DFT results

compound, case, functional, remark, NQCC C_Q for ¹⁷O [MHz]
a-InGaZnO4 cooled at a rate of 3 × 10¹² K/s, "O atom (bonded to 2 Ga and 1 Zn at 1.82 to 2.00 Å), defect-free, quenched sample 7", HSE06 on r²SCAN geometries, such values missed their lab check; a learned potential made the glass, 4.77